Simulation summary

one Li atom on suspended single-layer 1H-TaS$_{2}$ with two vertically aligned S vacancies, one per face
functional: r²SCAN+rVV10 on rev-vdW-DF2 geometries
remark: not checked against measurements; assumes that the spin changes freely; noisy, as this method makes the sheet falsely magnetic
barrier to pass through the sheet from where it lands: 2.95 eV

reaction SiF* → F* + Si* on Si-terminated C49-TiSi2(021) (axes a < c < b)
functional: r²SCAN+rVV10//rev-vdW-DF2
remark: the same calculation in rev-vdW-DF2 missed its lab check; the surface itself rearranges
activation barrier from the adsorbed reactant: 1.33 eV

the gas-phase dissociative ionization e⁻ + CF2BrCF2Br → CF2BrCF2 + Br⁺ + 2 e⁻, parent molecule: 1,2-dibromotetrafluoroethane
functional: CCSD(T)//ωB97X-D3(BJ)
thermochemical threshold energy at 0 K: 14.53 eV

ZnSe (#216), coherent (111) twin boundary, ortho-twin, ε$_{⊥}$ = −3%, work term at constant σ$_{⊥}$ included
functional: PBEsol on r²SCAN geometries
remark: not checked against measurements
fault energy: 14.2 mJ/m²